First-principles data

Within HSE06, an added O atom (bonded to 3 Hf at 2.13 to 2.23 Å; 2.8 Å into the amorphous HfO2 from the interface) at interstitial O (charge 0; 2.8 Å into the amorphous HfO2 from the interface) in a stack of a-HfO₂ on a-In₃GaZn₂O₈ (remark: one small model of the interface; includes a wider rearrangement of the stack; atoms move off their sites) is found to have a net charge on O from ground-state IAO population analysis of -0.83 e.
An O atom (bonded to 3 Al at 1.80 to 2.01 Å; 5.1 Å from the defect's centre; 3.2 Å into the amorphous Al2O3 from the interface) at an O vacancy (charge +2; 1.2 Å into the amorphous Al2O3 from the interface) in a stack of a-Al₂O₃ on a-InGa₃Zn₂O₈ was studied in HSE06 (remark: one small model of the interface; includes a wider rearrangement of the stack; atoms move off their sites), where its net charge on O from ground-state IAO population analysis equals -0.89 e.
Within HSE06, an O atom (bonded to 1 S at 1.53 Å and 1 Ga at 1.92 Å with an angle of 131°; bonded to the added S; 3.4 Å into the amorphous InGaZnO4 from the interface) at an O vacancy with added S (charge +6; 2.8 Å into the amorphous InGaZnO4 from the interface) in a stack of a-SiO₂ on a-InGaZnO₄ (remark: one small model of the interface; includes a wider rearrangement of the stack; an unsure alignment; atoms move off their sites; the passivant doesn't stay bonded at the defect) is found to have a net charge on O from ground-state IAO population analysis of -0.80 e.
Within HSE06, an O atom (bonded to 2 Hf at 1.92 to 1.97 Å with an angle of 109°; 3.2 Å from the defect's centre; 0.3 Å into the monoclinic HfO2 from the interface) at an O vacancy (charge -2; 3.5 Å into the monoclinic HfO2 from the interface) in a stack of monoclinic HfO₂(001) film on an amorphous SiO₂ substrate (remark: one small model of the interface) is found to have a net charge on O from ground-state IAO population analysis of -0.69 e.